DFT results

formula  symmetry  case  theory  remark  net magnetic moment μ [μB per atom]  lab value
Co2PtPd  Pmmm  +1.5% biaxial strain in the (001) plane  PBE  -  1.1  -
CdCl2-type nickelous chloride  -  -  rev-vdW-DF2  -  0.7  -
CdVF₅  No. 63  -  PBE+U  -  0.3  -
AgCoP2O7  P21  -  r2SCAN  -  0.0  -
Bi₂FeAlO₆  No. 148  (0001) in-plane biaxial strain of +2%  HSE06  -  0.5  -
BaSrFeBiO₆  No. 216  under an applied pressure of 2 GPa  optB86b-vdW  not the ground state  0.3  -
AlTa₃Co₈  No. 156  -  LDA  doubtful  0.0  -
Co2FeAl  Fm-3m  +1.5% uniaxial strain along [001]  PBE+rVV10L  -  1.2  unstrained Co2FeAl (L2_1, Fm-3m): saturation moment per atom 1.32 μB (4 K)
chromic chloride (CrCl₃)  -  sheet, same cell size and shape as CrBr₃  HSEsol  -  0.8  -
Fe₂PtPd₂Ni₃  No. 25  -  PBE  -  1.1  -
MnPdCo₂  No. 99  [001] axis strained uniaxially by -0.75%  PBE  -  1.8  -
MnPtAgGe  No. 216  -  LDA  -  1.0  -
MnSn  P213  on the lattice of MnGe  LDA  -  0.9  -
rock-salt cobaltous oxide  No. 225  -  PBEsol  not the ground state  1.3  -
Fe2CoNi  P4/mmm  -  PBEsol  -  2.0  -
Co3Ni3Sb2  P4mm  +0.5% uniaxial strain along [100]  PBEsol  -  0.1  -
BiMnO2S  P4mm  on the lattice of BiCoO2S  AM05  -  0.8  -
FePtPdNi  Pmmm  -3.6% biaxial strain in the (001) plane  PBEsol  -  1.2  -
MoReTe₄  No. 187  -  rVV10  -  0.1  -
HfNbTi₂O₈  No. 35  -  PBE  -  0.1  -
Mn₃BPO₇  No. 8  -  PBE+U  -  0.0  -
TiReTe₄  No. 187  -  PBE  -  0.0  -
TiVO₄  No. 119  under an applied pressure of 12 GPa  PBEsol  -  0.1  -
Au2Mn2AsSb  P4mm  -  r2SCAN  -  0.0  -
RuCo3GeSi3  R3  -0.75% biaxial strain in the (0001) plane  PBEsol  -  0.1  -
manganese(II) selenate (MnSeO₄)  No. 63  ferromagnetic  r²SCAN0  -  0.8  -
RuCo3  R-3m  -  PBEsol  doubtful  1.0  -
BeFeNi₂  No. 123  (001) in-plane biaxial strain of +0.75%  PBEsol  -  0.8  -
B2 TiCu  -  -  LDA  -  0.3  -
MgCo2SnO6  Amm2  -  r2SCAN  -  0.0  -
Co₂IrNiAs₂  No. 189  -  PBE  -  0.2  -
TaMnSi  No. 46  -  PBE  -  0.0  -